At the mBEEF level, In$_2$Pb$_2$Po$_2$S$_3$ (P$\bar{3}$m1) shows a D(E) averaged from about 0.2 eV below to about 0.2 eV above E$_F$ of 0.077 states/eV per atom.
According to PBEsol+SOC, Cu$_2$MoPt$_3$ (P4/mmm) (ε$_{biax}$ = +1% in the (001) plane) has a D(E) averaged from about 0.2 eV below to about 0.2 eV above E$_F$ of 0.676 states/eV per atom.
According to HSE06 hybrid DFT, AuSn$_4$ (I4$_1$/a) has a D(E) averaged from about 0.2 eV below to about 0.2 eV above E$_F$ of 0.441 states/eV per atom.
According to GGA-PBEsol, ordered In$_{0.5}$Al$_{0.5}$Sb (Cm) has a D(E) averaged from about 0.2 eV below to about 0.2 eV above E$_F$ of 0.417 states/eV per atom and a Fermi-surface average of v$_F$ of 9.162 10⁵ m/s.
At the DFT-LDA level, AgCuHfSn$_4$Zr (Pmm2) shows a D(E) averaged from about 0.2 eV below to about 0.2 eV above E$_F$ of 0.486 states/eV per atom.
According to DFT-LDA, In4BiTe3 (I4/mmm) has a D(E) averaged from about 0.2 eV below to about 0.2 eV above E$_F$ of 0.374 states/eV per atom.
According to r2SCAN+rVV10, Cr2BiTe6 (P-31m) has a D(E) averaged from about 0.2 eV below to about 0.2 eV above E$_F$ of 0.521 states/eV per atom, a spin polarization ratio near the Fermi energy of -3.74 % and a maximum local spin moment of 3.124 μ_B.
According to MS-PBEl, SrZn$_5$ (F$\bar{4}$3m) has a D(E) averaged from about 0.2 eV below to about 0.2 eV above E$_F$ of 0.369 states/eV per atom.
At the r2SCAN meta-GGA level, AuIn$_4$Pd$_5$ (P4/mmm) (ε$_{biax}$ = +1% in the (100) plane) shows a D(E) averaged from about 0.2 eV below to about 0.2 eV above E$_F$ of 0.329 states/eV per atom, an energy difference ΔE with respect to the unstrained lattice of 0.638 meV per atom and a mean in-plane stress σ$_∥$ (positive = tensile) of 0.803 GPa.
According to GGA-PBEsol, Co$_6$GeV (P4/mmm) (ε$_{biax}$ = -1% in the (001) plane) has a D(E) averaged from about 0.2 eV below to about 0.2 eV above E$_F$ of 1.209 states/eV per atom, a spin polarization ratio near the Fermi energy of -48.74 %, a maximum local spin moment of 1.419 μ_B, an energy difference ΔE with respect to the unstrained lattice of 1.472 meV per atom and a mean in-plane stress σ$_∥$ (positive = tensile) of -2.224 GPa.
According to r2SCAN meta-GGA, Ag$_4$Ba$_2$InSi$_3$ (P$\bar{4}$m2) has a D(E) averaged from about 0.2 eV below to about 0.2 eV above E$_F$ of 0.462 states/eV per atom, an arithmetic mean of the Voigt and Reuss shear moduli of 31.17 GPa, a modulus of elasticity (Hill average) of 80.50 GPa, an elastic constant C$_{11}$ of 108.7 GPa, an elastic constant C$_{12}$ of 29.59 GPa and an elastic constant C$_{13}$ of 51.31 GPa.
According to r2SCAN+rVV10, NbMo3C4 (Fmm2) has a D(E) averaged from about 0.2 eV below to about 0.2 eV above E$_F$ of 0.352 states/eV per atom.
At the r2SCAN meta-GGA level, Cu$_5$Ir (Cmmm) (with the lattice vectors of IrNi$_5$) shows a D(E) averaged from about 0.2 eV below to about 0.2 eV above E$_F$ of 0.444 states/eV per atom.
At the GGA-PBEsol level, LaO$_6$Sr$_2$W (C2/m) (+1% biaxial (001) strain at constant perpendicular cell length) shows a D(E) averaged from about 0.2 eV below to about 0.2 eV above E$_F$ of 0.429 states/eV per atom, an energy difference ΔE with respect to the unstrained lattice of 2.197 meV per atom and a mean in-plane stress σ$_∥$ (positive = tensile) of 2.642 GPa.
At the HSE06 hybrid DFT level, zirconium monosulfide (ZrS) (P4/nmm) (-1% uniaxial strain parallel to [100]) shows a D(E) averaged from about 0.2 eV below to about 0.2 eV above E$_F$ of 0.473 states/eV per atom and a Fermi-surface average of v$_F$ of 6.170 10⁵ m/s.
At the HSE06 hybrid DFT level, ordered Hf$_{0.25}$Zr$_{0.75}$Sb$_{0.5}$P$_{0.5}$ (P3m1) shows a D(E) averaged from about 0.2 eV below to about 0.2 eV above E$_F$ of 0.188 states/eV per atom.
According to PBEsol+D3(BJ), BiGaSe$_2$Te (P3m1) has a D(E) averaged from about 0.2 eV below to about 0.2 eV above E$_F$ of 0.080 states/eV per atom.
At the GGA-PBEsol level, C$_2$N$_2$TaZr$_3$ (R$\bar{3}$m) (ε$_{biax}$ = +1% in the (0001) plane) shows a D(E) averaged from about 0.2 eV below to about 0.2 eV above E$_F$ of 0.297 states/eV per atom, an energy difference ΔE with respect to the unstrained lattice of 3.704 meV per atom and a mean in-plane stress σ$_∥$ (positive = tensile) of 5.104 GPa.
At the mBEEF level, B$_2$CoPd (Pmc2$_1$) (with the lattice vectors of CoNiB$_2$) shows a D(E) averaged from about 0.2 eV below to about 0.2 eV above E$_F$ of 0.482 states/eV per atom.
At the WC level, BGeNi$_4$ (P4/mmm) shows a D(E) averaged from about 0.2 eV below to about 0.2 eV above E$_F$ of 0.373 states/eV per atom.
At the WC level, MnRh2In (P4/mmm) (-2% biaxial strain in the (001) plane) shows a D(E) averaged from about 0.2 eV below to about 0.2 eV above E$_F$ of 0.646 states/eV per atom, a Fermi-surface average of v$_F$ of 2.579 10⁵ m/s, a spin polarization ratio near the Fermi energy of 71.25 % and a maximum local spin moment of 3.600 μ_B.
At the AM05 level, Al$_3$Mo$_2$ (I4/mmm) (ε$_{biax}$ = -2.4% in the (001) plane) shows a D(E) averaged from about 0.2 eV below to about 0.2 eV above E$_F$ of 0.595 states/eV per atom.
At the HSE06 hybrid DFT level, La$_4$OSc$_2$ (I4/mmm) shows a D(E) averaged from about 0.2 eV below to about 0.2 eV above E$_F$ of 1.277 states/eV per atom.
At the DFT-LDA level, IrCo (Pm-3m) (on the lattice of IrAl) shows a D(E) averaged from about 0.2 eV below to about 0.2 eV above E$_F$ of 2.266 states/eV per atom, a Fermi-surface average of v$_F$ of 2.462 10⁵ m/s, a spin polarization ratio near the Fermi energy of -28.29 % and a maximum local spin moment of 1.559 μ_B.